Within HSE12+SOC, a (100) slab of YBiV2O8 (yttrium bismuth vanadium oxide) (I-4m2) (3.6 Å thick film) (remark: doubtful: it includes the strain energy of another functional's geometry) is found to have a surface energy σ of 0.5 J/m2.
Within DFT (PBEsol), Ba6ZnIn3Ge4 (C2) is found to have an average DOS within approximately ±0.4 eV of the Fermi level of 0.572 states/eV per atom and a ΔH_mix relative to Ba3Zn2Ge2 (Immm) and Ba3In2Ge2 (Immm) of 2.914 meV per atom.
Within sX-LDA, a 2D sheet of HfZrS2Se2 (Cm) (3 ML) is found to have a calculated smallest direct gap of 1.007 eV.
Within HSE06 hybrid DFT, a neutral vacancy on the tin sublattice in Au-Cu-Sn compound Au2Cu2Sn (P4/mbm) (supercell size: 30 atoms) is found to have an average DOS within approximately ±0.4 eV of the Fermi level of 0.237 states/eV per atom.
A (001) slab of LaAl3O6 (lanthanum aluminum oxide) (C2/c) (8.2 Å thick film) was studied in DFT (PBEsol), where its surface energy σ equals 1.6 J/m2.
W4MoS6Te4 (Cm) was studied in HISS+SOC, where its calculated VBM–CBM gap equals 1.2 eV.
A (110) slab of Cs2SrSn2S4 (cesium strontium tin sulfide) (C2/m) (7.9 Å thick film) was studied in DFT-LDA, where its CBM depth below vacuum equals 2.9 eV.
Within optB88-vdW, a (110) slab of Ru3B (ruthenium boride) (Cmcm) (8.0 Å thick film) is found to have a vacuum work function of 4.7 eV.